compound	space group	case	theory	remark	result
TiSi2	Cmcm, orthorhombic	carbon interstitial migration	DFT-r2SCAN	not checked against measurements	migration barrier for diffusion within the (010) plane (without zero-point energy) 1.72 eV; migration barrier for diffusion within the (010) plane (with zero-point energy) 1.68 eV
ZrSi2	Cmcm, orthorhombic	argon interstitial migration, in its equilibrium configuration Ar kicks out a host Si atom and occupies its site	r²SCAN+rVV10 on rescaled r²SCAN geometries	not checked against measurements; the small cell strains the saddle, raising its energy; reaching this path from the most stable site may cost more	migration barrier for diffusion within the (010) plane (without zero-point energy) 0.85 eV; migration barrier for diffusion within the (010) plane (with zero-point energy from r2SCAN) 0.83 eV
Mo2C	Pbcn, orthorhombic	boron interstitial migration	PBEsol on rescaled r²SCAN geometries	not checked against measurements	migration barrier for diffusion within the (010) plane (without zero-point energy) 2.63 eV; migration barrier for diffusion within the (010) plane (with zero-point energy from r2SCAN) 2.62 eV